compound & space group & functional & remark & result \\
\hline
Al3Lu & Pm-3m & RPBE + defect scattering theory & not checked against measurements; this defect holds the excess only below a site fraction of about 8e-07 at 400 °C & ρ$_0$ per at.% excess Lu (dilute limit, Al vacancies) 45.6 uOhm cm \\
lutetium monosilicide (LuSi) & #63 & r²SCAN + defect scattering theory & not checked against measurements & ρ$_0$ per at.% excess Lu (dilute limit, Si vacancies) 122 uOhm cm \\
Al$_2$Lu & #227 & r²SCAN + defect scattering theory & not checked against measurements; this defect holds the excess only below a site fraction of about 2e-13 at 400 °C & ρ$_0$ per at.% excess Lu (dilute limit, Al vacancies) 74.4 uOhm cm \\